crystal & space group & method & result \\
\hline
Au2In3Sb & R3m & PBEsol & ρλ figure of merit for basal-plane transport 14.24 10⁻¹⁶ Ω m²; c-axis resistivity scaling figure of merit (ρ$_{0λ}$) 14.07 10⁻¹⁶ Ω m²; isotropic Poisson ratio (VRH) 0.397; longitudinal acoustic velocity (polycrystalline average) 3.143 km s⁻¹; speed of sound (shear waves, polycrystal) 1.298 km s⁻¹; elastic Debye temperature θ$_{D}$ 151.8 K \\
CuSbSiTe$_{4}$ & I$\bar{4}$, #82 & LDA & volume per atom 31.2 Å³/atom \\